First-principles data

[r²SCAN] the (20-25)[1-210] symmetric tilt grain boundary in hcp Ru: minimum Ru-Ru distance = 2.51 Å
[optB88-vdW//rev-vdW-DF2] dissociation of adsorbed AlH(CH3) into adsorbed AlH and CH3 on the Al-terminated RuAl(100) surface (remark: this method puts whole depositions too far uphill): ΔE of reaction with adsorbates at infinite separation = 0.10 eV